RPBE predicts that SiO2 (P3121) (α-quartz structure, in shear on (11-20) along [0001], other stresses relaxed) (remark: not checked against measurements; the functionals may not fail in the same way; the indices depend on the axes' setting, which may be turned 180° about c from the usual one; the crystal gives way abruptly) has an engineering shear strain at peak shear stress of 31.5 %. r2SCAN+rVV10//rev-vdW-DF2 predicts that the reaction Ru(Me-amd)2(CO)2* + H* → Ru(Me-amd)(CO)2* + HMe-amd* on Ru(0001) precovered with 5.0 H per nm² (1.59 nm² cell, HMe-amd: N,N'-dimethylacetamidine, Me-amd: N,N'-dimethylacetamidinate) (remark: the same calculation in rev-vdW-DF2 missed its lab check on clean surfaces' barriers; the saddle has no imaginary mode on a rigid slab; the search may have missed a lower arrangement of the layer; the barrier may be too low, as DFT didn't follow the whole path; DFT didn't follow the whole path) has an activation energy relative to the separately adsorbed reactants of 0.80 eV. r2SCAN-D4//ωB97X-D3(BJ) predicts that gaseous HfO(OH)2 (name: dihydroxooxohafnium) (remark: not checked against measurements) has a VIE of 10.07 eV, an ionization energy (adiabatic) of 9.03 eV, an electron affinity at the fixed neutral geometry of 1.31 eV, an EA (adiabatic) of 1.43 eV and a vertical detachment energy of the anion of 1.53 eV. r2SCAN ΔSCF on r2SCAN+rVV10 geometries gives a surface Al atom (bonded to 3 O, and to C of the adsorbate; 0.7 Å above the adsorbate-free surface's top heavy atom) beside reacted SiMe3F (split into C2H6FSi (on Al and O) and CH3 (on Al)) on clean α-Al$_2$O$_3$(0001) (coverage 0.73 per nm²) (remark: its lab check passed, but had no case like this; other products may be lower) an Al 2p3/2 CLS relative to the substrate component of -0.64 eV, an initial-state contribution to the Al 2p3/2 core-level shift relative to the substrate peak of -0.90 eV and a final-state component of the Al 2p3/2 CLS (referenced to the substrate line) of 0.26 eV. r²SCAN gives a freestanding 0.47-nm-diameter nanowire oriented along the [111] direction of Mo (Im-3m) (3 atoms per repeat, 300 K, current along the wire) (remark: not checked against measurements; the relaxation wasn't fully converged; magnetic here, unlike the bulk, perhaps spuriously; its moments are unsure; functionals differ widely on its moments; another spin state competes) a ballistic conductance of 3.56 G₀, a ballistic conductance per unit cross-sectional area of 1.60 ×10¹⁵ S/m², a bulk-normalized ballistic conductance per area of 1.33, an electrical conductivity normalized to the bulk value for the same constant relaxation time of 1.08 and a ratio of majority-spin to total ballistic conductance of 70 %. r²SCAN predicts that N$_{\mathrm{Si}}$–S$_{\mathrm{Si}}$ in Si (charge 0, C3v symmetry, atom: the defect's S, with 3 Si as neighbours) has an Einstein frequency along the stiffest axis (all other atoms fixed) of 265 1/cm, a single-atom vibrational frequency along the axis of intermediate stiffness with all other atoms frozen of 262 1/cm and a lowest vibrational wavenumber from the single-atom partial Hessian (all other atoms frozen) of 208 1/cm. r²SCAN gives Ta$_4$N$_5$ (I4/m) an incompressibility of 311 GPa. r2SCAN (VASP) predicts that Ti_Al at the (111) intrinsic stacking fault in Al (Fm-3m) has a defect relaxation volume away from the fault, in the bulk-like region of 1.0 Å^3. PBE0-D3(BJ)//ωB97X-D3(BJ) predicts that the gas-phase ion-pair formation e⁻ + SiCl2(OEt) → SiCl(OEt)⁺ + Cl⁻ + e⁻ (remark: not checked against measurements) has a 0 K thermochemical threshold energy of 8.16 eV. HSE predicts that the O$_{\mathrm{i}}$ defect in hexagonal La$_2$O$_3$ (P-3m1) (charge -1, spin 1/2, about C2h symmetry, nucleus: La with 8 O at 2.39 to 2.83 Å, 2.69 Å from the atom with the most spin, mean of 2 alike) (remark: this charge is never the stable one; the isotropic part lacks core polarization) has an isotropic hyperfine constant a$_{iso}$ of ¹³⁹La of -17.6 MHz and a b(¹³⁹La) (A∥ = a$_{iso}$ + 2b) of 2.78 MHz. transition-state theory on PBEsol with r2SCAN+rVV10's prefactor gives an isolated Cu adatom on W(110) under 3% biaxial compressive strain (remark: not checked against measurements) a site-to-site jump frequency per path along the easiest direction at 25 °C of 7.6e+06 s⁻¹, a site-to-site jump frequency per path along the easiest direction at 100 °C of 8.2e+07 s⁻¹, a site-to-site jump frequency per path along the easiest direction at 250 °C of 1.2e+09 s⁻¹ and a site-to-site jump frequency per path along the easiest direction at 400 °C of 5.6e+09 s⁻¹. ωB97X-D3(BJ) predicts that gaseous PFBr⁺ (singlet, cation of: bromofluorophosphorus) has a phosphorus–fluorine distance of 1.529 Å, a phosphorus–bromine distance of 2.070 Å and an angle Br-P-F of 104 degrees. r2SCAN+rVV10 predicts that one HF molecule in Si$_{46}$N$_{32}$C$_{26}$H$_{28}$ model of a-SiCN:H at 21 at% H (at one cell's lowest site, centred 2.07 Å from the nearest atom of the undisturbed glass, closest contact H to N 1.44 Å) (remark: not checked against measurements; the glass is a bond-switching model; for the intact gas, which may also react with the glass) has an incorporation energy E$_{inc}$ (free-gas reference, negative means bound) of -0.95 eV and a zero-point energy (ZPE) contribution to the energy of solution of 0.03 eV. HSE gives wurtzite GaN alloyed with Mg and Si at 4.17% and 4.17% of the cation sites, respectively (stress-free, one quasi-random Ga44Mg2Si2N48 cell, single domain) (remark: the same calculation in r2SCAN+rVV10 missed its lab check) a piezoelectric coefficient d$_{33}$ of 2.7 pm/V, a piezoelectric coefficient d$_{31}$ of -1.4 pm/V, a piezoelectric coefficient d$_{15}$ of -3.0 pm/V and a thin-film piezoelectric coefficient d33,f along c, substrate-clamped of 2.02 pm/V. HSE06-D3//r2SCAN+rVV10 gives EtCOOH adsorbed on 4H-SiC(0001), with one OH on each top Si atom (coverage 1.02 per nm², intact) (remark: not checked against measurements; an idealized termination) an adsorption energy, defined as E(adsorbate/surface) − E(surface) − E(free adsorbate) of -0.63 eV. r2SCAN+rVV10//rev-vdW-DF2 gives the reaction RhCp(CO)2* + O* → Rh(CO)2* + cyclo[CH(O)CHCHCHCH]* on Rh(111) (remark: this method puts whole depositions too far uphill; the slab's lower magnetic state isn't used) an energy of reaction with all species adsorbed separately of 0.05 eV. ωB97M-V/SMD//B3LYP-D4 predicts that the first transition state in the aqueous oxidation of the Si-Si bond of SiH2(OH)-SiH2SiH3 (a cluster model of silicon) by HO2⁻ (3 further explicit waters, etchant at 1 mol/L, multistep oxidation; at this point: Si-O forms) has a bond order (Wiberg) of the Si–Si linkage to the departing fragment of 0.94, a charge of the central Si in Knizia's intrinsic atomic orbital scheme of 0.89 e, an IAO atomic charge on the departing Si atom of 0.15 e and a forming-bond Si–O Wiberg index of 0.14. r²SCAN predicts that epsilon-NiIn (P6/mmm) (remark: not checked against measurements) has an areal ballistic conductance for transport normal to the (0001) plane of 0.916 ×10¹⁵ S/m², an areal ballistic conductance for transport normal to the (10-10) plane of 0.325 ×10¹⁵ S/m², an areal ballistic conductance for transport normal to the (11-20) plane of 0.327 ×10¹⁵ S/m², an areal ballistic conductance for transport normal to the (10-11) plane of 0.710 ×10¹⁵ S/m² and an average Sharvin conductance per unit area over all plane orientations of 0.564 ×10¹⁵ S/m². DFT-LDA predicts that polar Pca2₁ HfO$_2$ containing Y on 6.25% of cation sites together with compensating O-site vacancies on 1.56% of O sites ((001) film at -3% biaxial strain, one quasi-random Hf30Y2O63 cell, single domain, axis 1 the long one and 3 along the polarization as counted from fluorite) (remark: not checked against measurements) has a C$_{11}$ of 480 GPa, a C$_{22}$ of 403 GPa, a C$_{33}$ of 445 GPa, a C$_{23}$ of 166 GPa, a C$_{13}$ of 168 GPa and a C$_{12}$ of 232 GPa. r²SCAN gives interstitial C at the asymmetric 104° grain boundary (2 -3 5)/(-1 0 -1) in MnP-type NiSi (site ranked 2 of 147 from the most stable by a learned potential, 0.79 solute atoms per nm²) (remark: not checked against measurements; may depend on the cell's size) an E$_{seg}$ (vs. most stable site in bulk NiSi, negative = bound) of -1.68 eV. HSE gives In/Ta co-substituted Pca2₁ HfO$_2$ (In on 6.25% of cation sites, Ta on 6.25% of cation sites) (stress-free, one quasi-random Hf28In2Ta2O64 cell) (remark: not checked against measurements) an isotropic aggregate bulk modulus, (K$_V$ + K$_R$)/2 of 210 GPa and a G$_H$ of 114 GPa. CCSD(T)//PBE0-D3(BJ) predicts that the gas-phase reaction Sn(tBu)(NMe2)3 → Sn(NMe2)3 + tBu has a BDE at 298 K of 229.5 kJ mol⁻¹. B3LYP-D4/C-PCM predicts that the third intermediate in the aqueous cleavage of the Si-O bond of Si(OH)F2-OH by acid hydrolysis with H3O⁺ (3 further explicit waters, etchant at 1 mol/L, associative path; at this point: adduct) has a Si–O distance to the leaving group of 1.892 Å. optB88-vdW//rev-vdW-DF2 gives the reaction Ir(cyclo[CCHCHCHCH])* → Ir* + cyclo[CCHCHCHCH]* on Si-terminated IrSi(011) (axes b < a < c) (remark: this method puts whole depositions too far uphill) an energy of reaction with all species adsorbed separately of 1.08 eV. DFT-LDA predicts that yttrium-doped wurtzite Al$_{0.75}$Sc$_{0.25}$N (16.7% of cation sites) ((0001) film at -1% biaxial strain, one quasi-random Al28Sc12Y8N48 cell) (remark: not checked against measurements) has a lattice parameter a of 3.301 Å and a lattice parameter c of 5.043 Å. LAK on r2SCAN geometries predicts that an O atom (bonded to 1 Ga and 2 Zn at 1.81 to 1.99 Å) in underdense amorphous InGaZnO$_4$ of density 4.75 g/cm³ (defect-free, quenched sample 1) (remark: such values missed their lab check; a learned potential made the glass) has a ¹⁷O quadrupole coupling C_Q (eQV_zz/h) of 4.15 MHz. ωB97M-V//ωB97X-D3(BJ) predicts that the gas-phase dissociative electron attachment e⁻ + SiF3(acac) → SiF3 + acac⁻ (acac: acetylacetonato) (remark: not checked against measurements) has a 0 K thermochemical threshold energy of 2.12 eV. ωB97M(2)//PBE0-D3(BJ) gives the gas-phase reaction AlMeCl2(NCMe) → AlMeCl2 + MeCN (NCMe: acetonitrile) (remark: this method missed its lab check) a BDE at 298 K of 96.6 kJ mol⁻¹. GGA-PBEsol gives 4-atom Ir nucleus on a Ti(0001) substrate (lowest flat-lying form) (remark: includes a change of the slab's own moment; the program warned about an electronic state; the slab's magnetism may be an artefact) a minimum intra-cluster Ir-Ir bond length of 2.64 Å, a nearest-neighbour distance to surface Ti of 2.31 Å, a net Hirshfeld spin moment of the cluster of 0.0 μB and a cluster/support interaction energy with the isolated cluster kept at its adsorbed geometry (positive for attraction) of 26.82 eV. r²SCAN predicts that oxygen on the silicon sublattice at the (001) stacking fault in TiSi$_2$ (Fddd) (with a shift of 1/4[110], axes b < a < c) has an oxygen Bader net charge at the nearest site to the fault plane of -1.42 e, a nearest-neighbor distance of O on the site nearest the fault plane of 1.801 Å, a Bader charge on O in the bulk-like region far from the fault of -1.42 e, a d$_{NN}$(O) far from the fault of 1.798 Å and a defect relaxation volume away from the fault, in the bulk-like region of -0.7 Å^3. harmonic transition-state theory on r2SCAN+rVV10//rev-vdW-DF2 gives the reaction RhH(PF$_3$)$_2$* → RhH(PF$_3$)* + PF$_3$* on Si-terminated MnP-type RhSi(011) (axes b < a < c) (remark: the same calculation in rev-vdW-DF2 missed its lab check on barriers) a decadic logarithm of the forward rate coefficient in s⁻¹ at 200 °C of -2.7, a decadic logarithm of the forward rate coefficient in s⁻¹ at 300 °C of 0.1, a decadic logarithm of the forward rate coefficient in s⁻¹ at 400 °C of 2.0 and a log10 of the reverse rate coefficient in s⁻¹ per surface site at 300 °C, for unit coverages of the reacting species of 3.2. ωB97X-D3(BJ) predicts that gaseous HfCl(OH)⁺ (doublet, cation of: chloro(hydroxo)hafnium) has a zero point energy (ZPE) of 0.385 eV.